Calculations on the (201) surface of W2Fe6C (space group Pmmm) with r²SCAN yield a WF of 4.77 eV.